{"compound": "gaseous B(NH2)", "system": "name: amidoboron", "method": "G0W0@ωB97X-D3(BJ)//ωB97X-D3(BJ)", "remark": "not checked against measurements", "ionization energy of occupied level 5, counted from the highest, degenerate levels grouped [eV]": 28.8}